Relaxed structures from a DFT study of the etch step (*Ge)Ge(OH)3 + H2O(g) + NH3(g) → *GeH + Ge(OH)4(g) + NH3(g) (H2O breaking the last Ge-Ge back bond, with NH3 as the proton's relay; once the site has reacted with 2 H2O) on Ge(110), with one H on each top Ge atom

They can include metastable forms, forms that only their symmetry keeps from distorting, and reference structures, such as a clean host or a free molecule. Many lattices were held, and may come from another functional. Learned potentials proposed many of the starting structures, and made any amorphous part.

A slab (60 Ge, 33 H, 1 N and 4 O atoms), relaxed in r2SCAN+rVV10 with the first 24 atoms held:
98
Lattice="11.9997 0 0 0 11.3135 0 0 0 27.5" pbc="T T F"
H 2 0.518 6
H 6 0.518 6
H 10 0.518 6
H 0 3.724 6
H 4 3.724 6
H 8 3.724 6
H 2 6.175 6
H 6 6.175 6
H 10 6.175 6
H 0 9.381 6
H 4 9.381 6
H 8 9.381 6
Ge 2 1.414 7.253
Ge 6 1.414 7.253
Ge 10 1.414 7.253
Ge 0 2.828 7.253
Ge 4 2.828 7.253
Ge 8 2.828 7.253
Ge 2 7.071 7.253
Ge 6 7.071 7.253
Ge 10 7.071 7.253
Ge 0 8.485 7.253
Ge 4 8.485 7.253
Ge 8 8.485 7.253
Ge 9.984 0.007 9.238
Ge 4.017 4.237 9.23
Ge 11.995 4.232 9.227
Ge 1.997 5.643 9.221
Ge 9.995 5.646 9.231
Ge 6.01 5.66 9.24
Ge 4.012 9.908 9.234
Ge 7.996 9.907 9.239
Ge 11.99 9.927 9.215
Ge 2.009 11.306 9.222
Ge 6.003 0.018 9.304
Ge 7.989 4.219 9.261
Ge 2.014 1.396 11.211
Ge 4.003 2.826 11.228
Ge 11.994 2.776 11.188
Ge 1.969 7.123 11.155
Ge 6.024 7.086 11.226
Ge 10.022 7.093 11.195
Ge 4.005 8.47 11.202
Ge 8.021 8.5 11.232
Ge 11.987 8.546 11.21
Ge 9.984 1.382 11.261
Ge 7.998 2.814 11.288
Ge 5.996 1.393 11.401
Ge 0.012 4.212 13.129
Ge 3.952 4.376 13.096
Ge 10.043 5.646 13.143
Ge 1.929 5.686 13.087
Ge 8.02 4.289 13.229
Ge 6.006 5.693 13.221
Ge 3.956 9.791 13.248
Ge 11.993 9.936 13.238
Ge 2.028 11.3 13.21
Ge 9.978 0.029 13.311
Ge 8.05 9.811 13.304
Ge 5.988 11.133 13.414
H 5.323 2.279 14.82
Ge 2.094 1.496 15.12
Ge 0.087 2.854 15.133
Ge 3.992 3.006 15.052
Ge 1.919 6.965 15.116
Ge 10.084 6.999 15.143
Ge 5.993 7.061 15.249
Ge 3.897 8.328 15.208
Ge 0.012 8.457 15.165
Ge 10.066 1.512 15.269
Ge 8.081 8.331 15.257
Ge 8.365 3.247 15.4
Ge 6.088 0.076 15.928
H 7.021 2.926 16.057
O 7.748 0.473 16.314
H 8.981 4.375 16.261
H 1.858 6.014 16.338
H 2.148 0.648 16.429
H 0.158 3.798 16.362
H 4.096 3.82 16.357
H 10.218 6.12 16.406
H 3.54 9.203 16.435
H 5.98 6.085 16.46
H 8.275 9.187 16.515
H 0.03 9.31 16.458
H 10.265 0.689 16.558
O 5.901 9.779 16.714
H 4.115 0.831 16.951
O 5.056 1.022 17.079
H 7.888 0.696 17.277
H 5.277 9.883 17.442
H 5.596 2.649 18.2
H 6.334 4.109 18.297
O 8.118 1.282 18.817
N 6.202 3.227 18.783
H 7.516 2.08 18.883
H 9.012 1.601 18.975
H 5.703 3.427 19.643

A slab (60 Ge, 33 H, 1 N and 4 O atoms), relaxed in r2SCAN+rVV10 with the first 24 atoms held:
98
Lattice="11.9997 0 0 0 11.3135 0 0 0 27.5" pbc="T T F"
H 2 0.518 6
H 6 0.518 6
H 10 0.518 6
H 0 3.724 6
H 4 3.724 6
H 8 3.724 6
H 2 6.175 6
H 6 6.175 6
H 10 6.175 6
H 0 9.381 6
H 4 9.381 6
H 8 9.381 6
Ge 2 1.414 7.253
Ge 6 1.414 7.253
Ge 10 1.414 7.253
Ge 0 2.828 7.253
Ge 4 2.828 7.253
Ge 8 2.828 7.253
Ge 2 7.071 7.253
Ge 6 7.071 7.253
Ge 10 7.071 7.253
Ge 0 8.485 7.253
Ge 4 8.485 7.253
Ge 8 8.485 7.253
Ge 4.016 4.228 9.243
Ge 11.996 4.239 9.22
Ge 2.005 5.646 9.225
Ge 9.989 5.65 9.228
Ge 6.003 5.661 9.242
Ge 4.016 9.908 9.235
Ge 7.984 9.905 9.242
Ge 11.997 9.926 9.212
Ge 2.014 11.306 9.226
Ge 9.983 11.309 9.23
Ge 6.001 0.024 9.312
Ge 7.983 4.221 9.252
Ge 2.016 1.384 11.227
Ge 9.985 1.375 11.243
Ge 4.011 2.802 11.241
Ge 11.998 2.765 11.161
Ge 1.991 7.124 11.166
Ge 6.008 7.089 11.231
Ge 10 7.13 11.168
Ge 4.006 8.502 11.229
Ge 11.997 8.536 11.201
Ge 7.989 2.792 11.255
Ge 7.992 8.525 11.256
Ge 5.995 1.364 11.438
Ge 0.003 4.243 13.059
Ge 3.973 4.305 13.146
Ge 1.96 5.663 13.085
Ge 10.047 5.663 13.078
Ge 8.038 4.299 13.158
Ge 6.008 5.663 13.209
Ge 11.988 9.926 13.223
Ge 2.01 11.307 13.248
Ge 9.971 0.006 13.28
Ge 3.988 9.845 13.281
Ge 8.001 9.852 13.335
Ge 5.983 11.24 13.577
Ge 11.995 2.921 15.055
Ge 1.911 6.961 15.112
Ge 10.088 6.953 15.105
Ge 11.995 8.443 15.146
Ge 1.94 1.52 15.152
Ge 10.05 1.507 15.207
Ge 3.76 3.104 15.225
Ge 6.027 7.013 15.24
Ge 3.931 8.268 15.167
Ge 8.099 8.299 15.234
Ge 8.309 3.17 15.279
H 5.133 2.54 15.603
H 6.915 2.686 15.702
Ge 6.001 0.071 16.203
O 7.835 0.242 16.16
H 0.04 3.853 16.296
H 3.424 4.163 16.309
H 8.701 4.241 16.325
H 10.204 6.041 16.348
H 3.721 10.831 16.253
H 1.84 6.046 16.358
H 11.99 9.285 16.449
H 1.747 0.722 16.466
H 10.292 0.737 16.524
H 5.983 6.05 16.458
H 3.692 9.049 16.495
O 4.203 0.272 16.617
H 8.348 9.013 16.573
H 8.18 10.942 16.825
O 6.145 9.807 17.064
H 5.289 9.601 17.457
H 6.879 1.972 17.57
O 6.149 1.361 17.727
H 3.371 1.67 18.085
H 5.289 1.855 18.096
H 3.634 3.271 18.353
N 3.931 2.337 18.615
H 3.743 2.205 19.602

A slab (60 Ge, 33 H, 1 N and 4 O atoms), relaxed in r2SCAN+rVV10 with the first 24 atoms held:
98
Lattice="11.9997 0 0 0 11.3135 0 0 0 27.5" pbc="T T F"
H 2 0.518 6
H 6 0.518 6
H 10 0.518 6
H 0 3.724 6
H 4 3.724 6
H 8 3.724 6
H 2 6.175 6
H 6 6.175 6
H 10 6.175 6
H 0 9.381 6
H 4 9.381 6
H 8 9.381 6
Ge 2 1.414 7.253
Ge 6 1.414 7.253
Ge 10 1.414 7.253
Ge 0 2.828 7.253
Ge 4 2.828 7.253
Ge 8 2.828 7.253
Ge 2 7.071 7.253
Ge 6 7.071 7.253
Ge 10 7.071 7.253
Ge 0 8.485 7.253
Ge 4 8.485 7.253
Ge 8 8.485 7.253
Ge 4.016 4.225 9.249
Ge 7.982 4.222 9.248
Ge 11.995 4.239 9.219
Ge 2.004 5.645 9.226
Ge 9.988 5.65 9.227
Ge 6.001 5.661 9.242
Ge -0.001 9.927 9.212
Ge 4.017 9.91 9.233
Ge 7.985 9.907 9.242
Ge 2.015 11.306 9.225
Ge 9.984 11.309 9.23
Ge 6.003 0.026 9.314
Ge 2.013 1.381 11.228
Ge 9.982 1.378 11.24
Ge 4.011 2.796 11.249
Ge 11.997 2.763 11.159
Ge 1.99 7.121 11.168
Ge 6.006 7.093 11.227
Ge 10.003 7.135 11.162
Ge 0 8.537 11.201
Ge 4.003 8.501 11.222
Ge 7.989 2.801 11.254
Ge 7.993 8.527 11.258
Ge 5.999 1.362 11.444
Ge 0.01 4.242 13.056
Ge 8.05 4.326 13.146
Ge 1.966 5.663 13.091
Ge 10.062 5.67 13.071
Ge 3.98 4.301 13.155
Ge 6.006 5.669 13.205
Ge 11.987 9.921 13.226
Ge 9.977 0.004 13.276
Ge 3.984 9.842 13.273
Ge 8.004 9.853 13.338
Ge 2.01 11.307 13.253
Ge 5.979 11.228 13.576
Ge 11.987 2.924 15.055
Ge 10.074 6.939 15.107
Ge 1.902 6.969 15.117
Ge 1.938 1.523 15.159
Ge 10.049 1.509 15.196
H 6.828 2.308 15.217
Ge 8.181 3.034 15.176
Ge 6.008 7.017 15.236
Ge 3.918 8.281 15.167
Ge 8.088 8.289 15.231
Ge 11.98 8.438 15.154
Ge 3.709 3.165 15.267
H 5.069 2.725 15.813
Ge 6.029 0.077 16.207
O 7.869 0.203 16.191
H 0.034 3.855 16.296
H 3.21 4.251 16.259
H 10.163 5.995 16.332
H 3.738 10.885 16.252
H 8.203 3.952 16.428
H 1.826 6.071 16.374
H 1.749 0.721 16.473
H 10.285 0.752 16.521
H 5.965 6.054 16.454
H 3.683 9.08 16.485
H 11.98 9.283 16.455
O 4.234 0.318 16.614
H 8.34 8.981 16.582
H 8.188 10.831 16.795
O 6.134 9.811 17.073
H 5.271 9.62 17.458
H 6.986 1.928 17.61
O 6.192 1.387 17.694
H 3.449 1.735 18.087
H 5.353 1.917 18.074
H 3.728 3.342 18.3
N 4.02 2.415 18.589
H 3.843 2.317 19.583

A slab (60 Ge, 33 H, 1 N and 4 O atoms), relaxed in r2SCAN+rVV10 with the first 24 atoms held:
98
Lattice="11.9997 0 0 0 11.3135 0 0 0 27.5" pbc="T T F"
H 2 0.518 6
H 6 0.518 6
H 10 0.518 6
H 0 3.724 6
H 4 3.724 6
H 8 3.724 6
H 2 6.175 6
H 6 6.175 6
H 10 6.175 6
H 0 9.381 6
H 4 9.381 6
H 8 9.381 6
Ge 2 1.414 7.253
Ge 6 1.414 7.253
Ge 10 1.414 7.253
Ge 0 2.828 7.253
Ge 4 2.828 7.253
Ge 8 2.828 7.253
Ge 2 7.071 7.253
Ge 6 7.071 7.253
Ge 10 7.071 7.253
Ge 0 8.485 7.253
Ge 4 8.485 7.253
Ge 8 8.485 7.253
Ge 4.015 4.225 9.249
Ge 7.982 4.22 9.247
Ge 11.995 4.239 9.219
Ge 2.005 5.646 9.227
Ge 9.986 5.65 9.226
Ge 6.001 5.661 9.242
Ge 0 9.929 9.21
Ge 4.019 9.909 9.235
Ge 7.984 9.906 9.244
Ge 2.017 11.303 9.222
Ge 9.983 11.308 9.23
Ge 6.003 0.027 9.316
Ge 2.014 1.375 11.226
Ge 9.981 1.372 11.244
Ge 4.012 2.79 11.246
Ge 7.988 2.795 11.248
Ge 11.997 2.757 11.155
Ge 1.992 7.127 11.167
Ge 6.009 7.094 11.227
Ge 9.997 7.142 11.156
Ge 4.007 8.505 11.229
Ge 11.997 8.536 11.197
Ge 7.99 8.535 11.267
Ge 6 1.356 11.453
Ge 0.009 4.244 13.043
Ge 3.979 4.307 13.142
Ge 8.061 4.317 13.137
Ge 1.963 5.664 13.084
Ge 10.063 5.671 13.056
Ge 6.016 5.659 13.196
Ge 11.981 9.913 13.226
Ge 2.005 11.292 13.245
Ge 9.976 0.004 13.287
Ge 3.995 9.847 13.284
Ge 7.995 9.859 13.355
Ge 5.978 11.251 13.618
Ge 11.966 2.934 15.042
Ge 1.908 1.524 15.128
Ge 10.079 6.926 15.098
Ge 1.906 6.962 15.114
Ge 10.033 1.512 15.21
H 6.828 2.313 15.189
Ge 8.172 3.044 15.175
Ge 3.703 3.142 15.234
Ge 6.011 6.996 15.232
Ge 3.927 8.266 15.164
Ge 8.088 8.267 15.229
Ge 11.982 8.429 15.153
H 5.049 2.662 15.782
O 7.94 0.125 16.128
H 3.721 10.822 16.236
Ge 6.083 0.117 16.26
H 0.048 3.861 16.287
H 3.223 4.191 16.286
H 10.171 5.978 16.32
H 8.189 3.982 16.406
H 5.962 6.034 16.449
H 1.834 6.057 16.368
H 1.728 0.736 16.455
H 10.311 0.782 16.542
H 3.701 9.038 16.5
H 11.983 9.272 16.456
O 4.208 0.249 16.617
H 8.34 8.922 16.602
H 8.257 10.679 16.636
O 6.157 9.821 17.085
H 5.281 9.617 17.43
O 6.216 1.432 17.565
H 7.152 1.649 17.629
H 3.678 1.248 17.726
H 3.458 2.918 18.08
H 4.941 2.058 18.281
N 3.879 2.052 18.409
H 3.597 1.841 19.359

A slab (60 Ge, 33 H, 1 N and 4 O atoms), relaxed in r2SCAN+rVV10 with the first 24 atoms held:
98
Lattice="11.9997 0 0 0 11.3135 0 0 0 27.5" pbc="T T F"
H 2 0.518 6
H 6 0.518 6
H 10 0.518 6
H 0 3.724 6
H 4 3.724 6
H 8 3.724 6
H 2 6.175 6
H 6 6.175 6
H 10 6.175 6
H 0 9.381 6
H 4 9.381 6
H 8 9.381 6
Ge 2 1.414 7.253
Ge 6 1.414 7.253
Ge 10 1.414 7.253
Ge 0 2.828 7.253
Ge 4 2.828 7.253
Ge 8 2.828 7.253
Ge 2 7.071 7.253
Ge 6 7.071 7.253
Ge 10 7.071 7.253
Ge 0 8.485 7.253
Ge 4 8.485 7.253
Ge 8 8.485 7.253
Ge 4.007 4.239 9.239
Ge 7.996 4.231 9.249
Ge 11.998 4.249 9.234
Ge 2.005 5.655 9.237
Ge 6.004 5.652 9.234
Ge 9.992 5.656 9.24
Ge 4.013 9.903 9.234
Ge 7.989 9.903 9.233
Ge 11.998 9.909 9.229
Ge 2.007 11.31 9.234
Ge 9.992 11.312 9.234
Ge 6.001 0.02 9.263
Ge 2.006 1.416 11.226
Ge 9.988 1.411 11.23
Ge 4.039 2.789 11.212
Ge 7.965 2.793 11.236
Ge 11.994 2.817 11.216
Ge 2.005 7.095 11.216
Ge 6.008 7.076 11.219
Ge 9.986 7.089 11.225
Ge 4.013 8.502 11.239
Ge 7.99 8.515 11.246
Ge 11.994 8.49 11.217
Ge 6.002 1.317 11.351
Ge 8.01 4.222 13.228
Ge 11.99 4.245 13.2
Ge 4.012 4.275 13.156
Ge 1.988 5.659 13.191
Ge 6.028 5.657 13.217
Ge 9.992 5.665 13.211
Ge 11.987 9.912 13.203
Ge 4.137 9.977 13.194
Ge 7.866 9.986 13.209
Ge 2.036 11.254 13.18
Ge 9.955 11.284 13.207
Ge 5.993 0.265 13.617
Ge 1.968 1.405 15.119
Ge 3.993 8.435 15.092
Ge 8 8.482 15.139
Ge 9.999 1.4 15.18
Ge 11.983 2.79 15.157
Ge 3.784 3.013 15.213
Ge 1.976 7.078 15.169
Ge 6.01 7.072 15.202
Ge 10 7.093 15.194
Ge 11.992 8.487 15.176
Ge 8.211 3.022 15.342
H 6.896 2.408 15.834
H 5.055 2.438 15.866
H 3.302 4.054 16.31
H 1.972 0.563 16.439
H 8.653 4.061 16.406
H 3.964 9.241 16.448
H 10.058 0.519 16.459
H 0.033 3.654 16.454
H 1.987 6.212 16.46
H 5.994 6.173 16.471
H 10.006 6.223 16.478
H 7.995 9.324 16.466
H 0.016 9.371 16.454
H 4.288 10.657 16.942
H 7.82 10.91 17.173
O 4.449 0.068 17.585
O 7.487 0.321 17.733
H 3.342 3.106 17.721
H 3.426 1.436 17.923
N 3.313 2.346 18.429
Ge 5.965 11.269 18.482
H 2.433 2.376 18.936
H 4.129 2.379 19.059
H 5.213 9.256 19.262
O 6.045 9.737 19.334
O 5.698 1.353 19.557
H 6.54 1.781 19.751

A slab (60 Ge, 33 H, 1 N and 4 O atoms), relaxed in r2SCAN+rVV10 with the first 24 atoms held:
98
Lattice="11.9997 0 0 0 11.3135 0 0 0 27.5" pbc="T T F"
H 2 0.518 6
H 6 0.518 6
H 10 0.518 6
H 0 3.724 6
H 4 3.724 6
H 8 3.724 6
H 2 6.175 6
H 6 6.175 6
H 10 6.175 6
H 0 9.381 6
H 4 9.381 6
H 8 9.381 6
Ge 2 1.414 7.253
Ge 6 1.414 7.253
Ge 10 1.414 7.253
Ge 0 2.828 7.253
Ge 4 2.828 7.253
Ge 8 2.828 7.253
Ge 2 7.071 7.253
Ge 6 7.071 7.253
Ge 10 7.071 7.253
Ge 0 8.485 7.253
Ge 4 8.485 7.253
Ge 8 8.485 7.253
Ge 2.008 0 9.238
Ge 9.993 0.002 9.236
Ge 0.002 4.246 9.233
Ge 4.004 4.237 9.244
Ge 7.997 4.234 9.249
Ge 6.001 5.649 9.234
Ge 2.005 5.655 9.237
Ge 9.997 5.653 9.238
Ge -0.001 9.911 9.229
Ge 4.011 9.9 9.236
Ge 7.992 9.901 9.227
Ge 6.001 0.014 9.259
Ge 2.01 1.418 11.232
Ge 9.992 1.42 11.23
Ge 0.001 2.822 11.221
Ge 4.027 2.809 11.233
Ge 7.971 2.805 11.243
Ge 2 7.087 11.218
Ge 6.004 7.062 11.226
Ge 10.002 7.076 11.227
Ge 0 8.494 11.218
Ge 4.011 8.49 11.236
Ge 7.997 8.486 11.215
Ge 5.997 1.35 11.319
Ge 0.001 4.225 13.223
Ge 7.992 4.234 13.237
Ge 3.994 4.262 13.205
Ge 9.998 5.645 13.214
Ge 1.986 5.666 13.203
Ge 6.001 5.662 13.241
Ge 0.008 9.92 13.202
Ge 4.116 9.949 13.195
Ge 7.888 9.962 13.153
Ge 2.051 11.278 13.199
Ge 9.964 11.271 13.189
Ge 6.004 0.21 13.509
Ge 3.982 8.466 15.143
Ge 7.995 8.484 15.088
Ge 2.02 1.386 15.176
Ge 10.015 1.389 15.158
Ge 0.018 2.756 15.182
Ge 1.978 7.089 15.186
Ge 5.997 7.094 15.22
Ge 10.006 7.104 15.17
Ge -0.001 8.499 15.175
Ge 8.248 3.033 15.348
Ge 3.736 3.091 15.318
H 5.871 0.279 15.804
H 6.944 2.438 15.905
H 5.075 2.594 15.896
H 8.013 9.421 16.343
H 10.051 0.49 16.444
H 3.219 4.119 16.354
H 8.725 4.066 16.398
H 11.984 9.387 16.45
H 2.04 0.514 16.464
H 0.004 3.635 16.46
H 1.965 6.221 16.468
H 6.029 6.206 16.495
H 9.987 6.26 16.475
H 3.936 9.32 16.456
N 5.728 0.139 16.846
H 5.325 10.525 17.013
H 5.084 0.862 17.164
H 6.637 0.2 17.353
H 9.329 8.388 17.734
H 8.885 0.12 17.772
O 8.088 11.297 18.313
O 9.332 8.622 18.674
O 6.384 9.248 18.669
H 6.095 8.443 19.112
Ge 8.031 9.71 19.104
O 8.122 9.874 20.844
H 8.952 9.513 21.174

A slab (60 Ge, 33 H, 1 N and 4 O atoms), relaxed in r2SCAN+rVV10 with the first 24 atoms held:
98
Lattice="11.9997 0 0 0 11.3135 0 0 0 27.5" pbc="T T F"
H 2 0.518 6
H 6 0.518 6
H 10 0.518 6
H 0 3.724 6
H 4 3.724 6
H 8 3.724 6
H 2 6.175 6
H 6 6.175 6
H 10 6.175 6
H 0 9.381 6
H 4 9.381 6
H 8 9.381 6
Ge 2 1.414 7.253
Ge 6 1.414 7.253
Ge 10 1.414 7.253
Ge 0 2.828 7.253
Ge 4 2.828 7.253
Ge 8 2.828 7.253
Ge 2 7.071 7.253
Ge 6 7.071 7.253
Ge 10 7.071 7.253
Ge 0 8.485 7.253
Ge 4 8.485 7.253
Ge 8 8.485 7.253
Ge 0.001 4.245 9.231
Ge 4.003 4.244 9.244
Ge 7.997 4.241 9.249
Ge 2.002 5.656 9.234
Ge 6.001 5.659 9.245
Ge 9.999 5.655 9.237
Ge 0.001 9.906 9.233
Ge 4.005 9.894 9.244
Ge 7.998 9.895 9.237
Ge 2.007 11.312 9.238
Ge 6.001 11.308 9.225
Ge 9.994 11.311 9.234
Ge 2.007 1.415 11.232
Ge 5.997 1.392 11.217
Ge 9.991 1.414 11.227
Ge 4.012 2.827 11.243
Ge 11.998 2.819 11.217
Ge 2.001 7.074 11.222
Ge 10.003 7.069 11.229
Ge 0.002 8.489 11.222
Ge 8.001 8.485 11.236
Ge 7.985 2.824 11.252
Ge 6.004 7.062 11.251
Ge 4.006 8.487 11.251
Ge 4.007 4.25 13.241
Ge 11.998 4.225 13.21
Ge 1.99 5.641 13.197
Ge 9.999 5.644 13.215
Ge 0.004 9.905 13.215
Ge 7.994 9.891 13.236
Ge 2.014 11.308 13.223
Ge 6 11.291 13.198
Ge 9.992 11.3 13.21
Ge 7.991 4.236 13.262
Ge 6.002 5.679 13.28
Ge 4.005 9.887 13.263
H 6.016 0.943 14.385
Ge 2.002 1.41 15.203
Ge 10.033 1.411 15.182
Ge 0.018 2.79 15.182
Ge 1.974 7.045 15.176
Ge 10.001 7.072 15.188
Ge 3.953 8.45 15.239
Ge -0.001 8.461 15.173
Ge 8.012 8.476 15.218
Ge 3.79 3.029 15.338
Ge 5.991 7.114 15.275
Ge 8.229 3.008 15.365
H 5.099 2.398 15.828
H 6.932 2.356 15.86
H 10.099 0.493 16.441
H -0.001 3.684 16.447
H 8.654 4.043 16.43
H 3.365 4.065 16.402
H 1.92 6.157 16.442
H 0.008 9.361 16.441
H 8.132 9.41 16.443
H 1.994 0.514 16.469
H 6.009 6.186 16.516
H 10.046 6.189 16.46
H 3.777 9.288 16.522
H 4.931 0.056 16.732
N 5.816 10.871 16.707
H 6.527 0.206 17.039
H 5.768 10.155 17.429
H 10.06 8.991 17.708
H 9.092 0.335 18.043
O 8.3 0.054 18.521
O 9.999 9.011 18.672
O 7.01 8.947 18.926
Ge 8.525 9.783 19.252
H 6.796 8.345 19.648
O 8.68 9.812 20.999
H 9.604 9.778 21.271

A slab (60 Ge, 33 H, 1 N and 4 O atoms), relaxed in r2SCAN+rVV10 with the first 24 atoms held:
98
Lattice="11.9997 0 0 0 11.3135 0 0 0 27.5" pbc="T T F"
H 2 0.518 6
H 6 0.518 6
H 10 0.518 6
H 0 3.724 6
H 4 3.724 6
H 8 3.724 6
H 2 6.175 6
H 6 6.175 6
H 10 6.175 6
H 0 9.381 6
H 4 9.381 6
H 8 9.381 6
Ge 2 1.414 7.253
Ge 6 1.414 7.253
Ge 10 1.414 7.253
Ge 0 2.828 7.253
Ge 4 2.828 7.253
Ge 8 2.828 7.253
Ge 2 7.071 7.253
Ge 6 7.071 7.253
Ge 10 7.071 7.253
Ge 0 8.485 7.253
Ge 4 8.485 7.253
Ge 8 8.485 7.253
Ge 9.981 0.006 9.235
Ge 4.014 4.234 9.232
Ge 11.995 4.235 9.226
Ge 1.999 5.645 9.221
Ge 9.992 5.645 9.228
Ge 6.006 5.658 9.24
Ge 4.012 9.907 9.234
Ge 7.992 9.906 9.241
Ge 11.987 9.928 9.212
Ge 2.008 11.304 9.222
Ge 6 0.02 9.305
Ge 7.986 4.22 9.26
Ge 2.014 1.395 11.21
Ge 3.999 2.831 11.236
Ge 11.995 2.775 11.183
Ge 1.977 7.13 11.153
Ge 6.019 7.077 11.233
Ge 10.017 7.088 11.195
Ge 4.012 8.482 11.213
Ge 8.015 8.493 11.235
Ge 11.987 8.537 11.199
Ge 9.981 1.385 11.253
Ge 7.992 2.815 11.286
Ge 5.993 1.395 11.4
Ge 0.011 4.214 13.12
Ge 3.929 4.356 13.127
Ge 10.031 5.628 13.135
Ge 1.926 5.689 13.077
Ge 2.027 -0.001 13.219
Ge 8.007 4.274 13.242
Ge 5.985 5.677 13.23
Ge 0.004 9.93 13.22
Ge 9.989 0.016 13.292
Ge 3.964 9.816 13.26
Ge 8.045 9.82 13.299
Ge 6.002 11.168 13.437
H 5.32 2.287 14.742
Ge 2.096 1.487 15.144
Ge 0.095 2.85 15.113
Ge 3.995 2.977 15.089
Ge 1.928 6.962 15.112
Ge 10.073 6.977 15.135
Ge 0.003 8.432 15.135
Ge 10.09 1.494 15.246
Ge 3.892 8.348 15.213
Ge 8.064 8.305 15.23
Ge 5.968 7.054 15.256
Ge 8.341 3.178 15.394
Ge 6.104 0.152 15.955
H 6.997 2.747 15.987
H 8.883 4.282 16.328
H 1.858 6.011 16.334
H 2.103 0.625 16.431
H 0.119 3.786 16.351
H 4.131 3.824 16.363
H 10.199 6.101 16.403
H 11.979 9.296 16.431
O 7.794 0.429 16.495
H 10.316 0.654 16.525
H 5.965 6.098 16.476
H 8.285 9.097 16.54
H 3.538 9.2 16.452
O 5.882 9.871 16.746
O 5.039 1.212 16.915
H 8.072 10.908 16.899
H 5.168 9.939 17.406
H 4.674 0.69 17.66
H 1.061 10.001 17.93
H 0.968 0.196 18.518
N 1.324 10.581 18.724
H 3.046 10.627 18.8
O 4.048 10.689 18.755
H 0.805 10.234 19.524
H 4.369 10.636 19.659

A slab (60 Ge, 33 H, 1 N and 4 O atoms), relaxed in r2SCAN+rVV10 with the first 24 atoms held:
98
Lattice="11.9997 0 0 0 11.3135 0 0 0 27.5" pbc="T T F"
H 2 0.518 6
H 6 0.518 6
H 10 0.518 6
H 0 3.724 6
H 4 3.724 6
H 8 3.724 6
H 2 6.175 6
H 6 6.175 6
H 10 6.175 6
H 0 9.381 6
H 4 9.381 6
H 8 9.381 6
Ge 2 1.414 7.253
Ge 6 1.414 7.253
Ge 10 1.414 7.253
Ge 0 2.828 7.253
Ge 4 2.828 7.253
Ge 8 2.828 7.253
Ge 2 7.071 7.253
Ge 6 7.071 7.253
Ge 10 7.071 7.253
Ge 0 8.485 7.253
Ge 4 8.485 7.253
Ge 8 8.485 7.253
Ge 9.981 0 9.23
Ge -0.001 4.235 9.228
Ge 4.014 4.234 9.232
Ge 9.996 5.646 9.227
Ge 2.004 5.65 9.224
Ge 6.003 5.661 9.242
Ge 4.011 9.904 9.244
Ge 7.989 9.903 9.244
Ge 11.988 9.926 9.213
Ge 2.007 11.302 9.223
Ge 5.999 0.017 9.297
Ge 7.989 4.227 9.252
Ge 2.014 1.386 11.217
Ge 9.985 1.378 11.243
Ge 3.996 2.824 11.231
Ge 11.996 2.771 11.184
Ge 1.978 7.136 11.157
Ge 6.01 7.079 11.236
Ge 10.016 7.09 11.192
Ge 4.011 8.499 11.246
Ge 8.01 8.488 11.239
Ge 11.986 8.537 11.202
Ge 8.003 2.815 11.266
Ge 6.001 1.404 11.377
Ge -0.001 4.214 13.117
Ge 3.917 4.364 13.108
Ge 10.032 5.643 13.135
Ge 1.911 5.692 13.075
Ge 8.013 4.281 13.212
Ge 5.985 5.663 13.221
Ge 0.005 9.911 13.233
Ge 2.021 11.305 13.23
Ge 3.978 9.828 13.316
Ge 8.043 9.811 13.307
Ge 9.993 11.312 13.274
Ge 6.026 11.202 13.405
H 5.227 2.238 14.726
Ge 0.06 2.861 15.117
Ge 3.924 2.973 15.055
Ge 1.925 6.957 15.109
Ge 10.067 6.981 15.142
Ge 2.038 1.477 15.158
Ge 10.082 1.476 15.222
Ge 0.004 8.43 15.164
Ge 8.312 3.134 15.336
Ge 5.967 7.017 15.254
Ge 3.903 8.335 15.266
Ge 8.048 8.302 15.251
H 6.928 2.65 15.802
Ge 6.178 0.214 15.904
H 1.833 5.984 16.313
O 5.821 9.849 16.308
H 0.067 3.787 16.36
H 4.119 3.781 16.355
H 8.737 4.196 16.372
H 10.184 6.069 16.386
H 2.048 0.634 16.455
H 10.282 0.637 16.499
H 5.984 6.035 16.458
H 0.015 9.295 16.453
H 3.537 9.097 16.556
H 8.286 9.088 16.564
O 7.761 0.48 16.708
O 5.052 1.085 17.021
H 8.068 10.931 17.021
H 5.769 9.674 17.291
H 5.506 1.853 17.39
H 3.712 0.16 18.293
H 2.489 10.408 18.516
O 5.604 9.337 18.902
N 3.321 10.795 18.949
H 4.711 9.776 19.046
H 5.475 8.402 19.085
H 3.024 11.298 19.777
